First-principles data

YAG (Y3Al5O12) (Ia-3d), Ba on Y's site
functional: HSE
remark: a lower state may be missing; the host's gap may be too narrow; not checked against measurements
(+/0) thermodynamic transition level above the valence band edge: 0.63 eV
(+/0) thermodynamic transition level below the conduction band edge: 5.65 eV
(0/-) thermodynamic transition level above the valence band edge: 0.99 eV
(0/-) thermodynamic transition level below the conduction band edge: 5.30 eV